Simulation summary

- amorphous In-Ga-Zn-O (In:Ga:Zn = 4:1:1), In atom (bonded to 6 O at 2.08 to 2.23 Å), defect-free, quenched sample 5: LAK on r2SCAN geometries (remark: such values missed their lab check, which had only other elements; a learned potential made the glass) quadrupole coupling C_Q of ¹¹⁵In 176 MHz
- bare (101) surface of anatase TiO2, Cl atom (in ClH2Si; bonded to Si, and to Ti of the surface) of reacted SiH2Cl2 (split into ClH2Si (on O and Ti) and Cl (on Ti)), coverage 0.86 per nm²: r2SCAN ΔSCF on r2SCAN+rVV10 geometries (remark: not checked against measurements; other products may be lower) core-level Cl 2p3/2 binding-energy shift (relative to Cl bonded to Si in gaseous SiH2Cl2) -1.45 eV, initial-state part of the Cl 2p3/2 shift (relative to Cl bonded to Si in gaseous SiH2Cl2) 0.12 eV, final-state (screening) part of the Cl 2p3/2 shift (relative to Cl bonded to Si in gaseous SiH2Cl2) -1.57 eV
- tantalum hemicarbide (Ta2C) in P-3m1, no. 164, C-site Pt, rich limits set by the pure elements or spontaneous vacancies, ignoring other compounds: RPBE on r2SCAN geometries (remark: not checked against measurements) solution energy (Ta-rich, Pt from bulk Pt) 4.19 eV, solution energy (C-rich, Pt from bulk Pt) 6.18 eV
- pristine Ru(0001), band of the skeletal bend at N bonded to two C, Ru and Ta (mixed with the Ta-N stretch of N bonded to two C, Ru and Ta; rock of CH3 bonded to N; the higher in wavenumber of 2 such; 2 modes per cell) at the reacting site after the step Ta(NMe2)5 → Ta(NMe2)4* + NMe2*, 1.0 nm² cell: r2SCAN+rVV10 (remark: not checked against measurements; the product may have lower forms) infrared intensity (per cell, field normal to the surface) 0.4 km/mol